Computed values

Cs4SiCN4 [C2/m] | r²SCAN | average distance from the Cs site to the atoms in its nearest-neighbour shell 3.259 Å
Cs2TeSOF4 [Cm] | r²SCAN | average distance from the Cs site to the atoms in its nearest-neighbour shell 3.314 Å